First-principles data

Q: What does DFT-PBE give for CoOs₂Be₃ (P6₃/mmc)?
A: The mass per unit volume is 12.84 g cm⁻³, the cohesive energy per atom is 5.77 eV per atom and the Fermi-level density of states is 0.51 per eV per atom.

Task: estimate the DFT-r2SCAN result for Co12P7 (P-6).
Answer: mass per unit volume 7.64 g cm⁻³, energy relative to competing phases 71 meV atom⁻¹, cohesive energy per atom 4.63 eV per atom and Fermi-level density of states 0.41 per eV per atom